Calculated properties

- reconstructed, initially clean β-Si₃N₄(0001) slab with 3 F substituted for each of 1.3 N atoms per nm², simulation cell with a 1.50 nm² cross-section parallel to the surface: HSE06//r²SCAN+rVV10 (remark: a rebuilt layer, which a real surface needn't reach) shift of the vacuum level from the unmodified surface, relative to the potential deep in the slab 0.56 eV